Calculated properties

We ran r²SCAN+rVV10 on FrYbCoSe3 [Cmcm] and found that its EFG tensor eigenvalue V_zz for Fr is 17.6 ×10²¹ V/m², its quadrupole asymmetry parameter for francium is 0.67, its EFG tensor eigenvalue V_zz for Co is -2.38 ×10²¹ V/m², its quadrupole asymmetry parameter for cobalt is 0.62, its modulus of the cobalt nuclear quadrupole coupling e²Qq/h is 24.2 MHz and its highest zero-field quadrupole resonance frequency of the Co nuclei is 4.97 MHz.
We ran r²SCAN+rVV10 on Na2Sn5Br12 [C2/m] and found that its EFG tensor eigenvalue V_zz for Na is -0.61 ×10²¹ V/m², its quadrupole asymmetry parameter for sodium is 0.25, its modulus of the sodium nuclear quadrupole coupling e²Qq/h is 1.54 MHz and its highest zero-field quadrupole resonance frequency of the Na nuclei is 0.776 MHz.
We ran r²SCAN+U on InMoO4 [P-3m1] and found that its EFG tensor eigenvalue V_zz for Mo is 1.29 ×10²¹ V/m², its quadrupole asymmetry parameter for molybdenum is 0.00, its modulus of the molybdenum nuclear quadrupole coupling e²Qq/h is 0.684 MHz and its highest zero-field quadrupole resonance frequency of the Mo nuclei is 0.205 MHz.
When Zr2Ni6Rh [C2/m] is calculated with r²SCAN, the EFG tensor eigenvalue V_zz for Zr is 4.19 ×10²¹ V/m², the quadrupole asymmetry parameter for zirconium is 0.44, the modulus of the zirconium nuclear quadrupole coupling e²Qq/h is 17.8 MHz, the highest zero-field quadrupole resonance frequency of the Zr nuclei is 5.16 MHz, the EFG tensor eigenvalue V_zz for Rh is -8.07 ×10²¹ V/m² and the quadrupole asymmetry parameter for rhodium is 0.80.
We ran r²SCAN on HfPd8In2 [C2/m] and found that its EFG tensor eigenvalue V_zz for Hf is 1.21 ×10²¹ V/m², its quadrupole asymmetry parameter for hafnium is 0.70, its modulus of the hafnium nuclear quadrupole coupling e²Qq/h is 98.9 MHz, its highest zero-field quadrupole resonance frequency of the Hf nuclei is 20.1 MHz, its EFG tensor eigenvalue V_zz for In is -4.69 ×10²¹ V/m² and its quadrupole asymmetry parameter for indium is 0.31.
We ran r²SCAN on Ni2Cu2AuZn2 [C2/m] and found that its EFG tensor eigenvalue V_zz for Ni is 1.07 ×10²¹ V/m², its quadrupole asymmetry parameter for nickel is 0.26, its modulus of the nickel nuclear quadrupole coupling e²Qq/h is 4.19 MHz, its highest zero-field quadrupole resonance frequency of the Ni nuclei is 2.12 MHz, its EFG tensor eigenvalue V_zz for Cu is -1.72 ×10²¹ V/m² and its quadrupole asymmetry parameter for copper is 0.54.
We ran r²SCAN on SrCu2SiP [I4mm] and found that its EFG tensor eigenvalue V_zz for Sr is 0.29 ×10²¹ V/m², its quadrupole asymmetry parameter for strontium is 0.00, its modulus of the strontium nuclear quadrupole coupling e²Qq/h is 2.14 MHz, its highest zero-field quadrupole resonance frequency of the Sr nuclei is 0.357 MHz, its EFG tensor eigenvalue V_zz for Cu is -0.61 ×10²¹ V/m² and its quadrupole asymmetry parameter for copper is 0.40.
We ran r²SCAN+rVV10 on RbPbCuBr4 [P2_1/m] and found that its EFG tensor eigenvalue V_zz for Cu is 1.42 ×10²¹ V/m², its quadrupole asymmetry parameter for copper is 0.66, its modulus of the copper nuclear quadrupole coupling e²Qq/h is 7.57 MHz and its highest zero-field quadrupole resonance frequency of the Cu nuclei is 4.05 MHz.
When Ca2Zn4InGa3 [P-4m2] is calculated with r²SCAN, the EFG tensor eigenvalue V_zz for Ca is 1.27 ×10²¹ V/m², the quadrupole asymmetry parameter for calcium is 0.08, the modulus of the calcium nuclear quadrupole coupling e²Qq/h is 1.26 MHz, the highest zero-field quadrupole resonance frequency of the Ca nuclei is 0.269 MHz, the EFG tensor eigenvalue V_zz for In is -7.89 ×10²¹ V/m² and the quadrupole asymmetry parameter for indium is 0.00.
When KTl3(CO3)4 [R32] is calculated with r²SCAN, the EFG tensor eigenvalue V_zz for K is -2.34 ×10²¹ V/m², the quadrupole asymmetry parameter for potassium is 0.00, the modulus of the potassium nuclear quadrupole coupling e²Qq/h is 3.41 MHz, the highest zero-field quadrupole resonance frequency of the K nuclei is 1.71 MHz, the EFG tensor eigenvalue V_zz for Tl is 5.63 ×10²¹ V/m² and the quadrupole asymmetry parameter for thallium is 0.10.
We ran r²SCAN+U on LiIn2NpCl6 [C2/m] and found that its EFG tensor eigenvalue V_zz for Li is -0.036 ×10²¹ V/m², its quadrupole asymmetry parameter for lithium is 0.45, its modulus of the lithium nuclear quadrupole coupling e²Qq/h is 0.035 MHz, its highest zero-field quadrupole resonance frequency of the Li nuclei is 0.018 MHz, its EFG tensor eigenvalue V_zz for In is -1.10 ×10²¹ V/m² and its quadrupole asymmetry parameter for indium is 0.33.
We ran r²SCAN on Ta2FeCo9 [P4/mmm] and found that its EFG tensor eigenvalue V_zz for Ta is -0.95 ×10²¹ V/m², its quadrupole asymmetry parameter for tantalum is 0.00, its modulus of the tantalum nuclear quadrupole coupling e²Qq/h is 72.8 MHz, its highest zero-field quadrupole resonance frequency of the Ta nuclei is 15.6 MHz, its EFG tensor eigenvalue V_zz for Fe is 0.25 ×10²¹ V/m² and its quadrupole asymmetry parameter for iron is 0.00.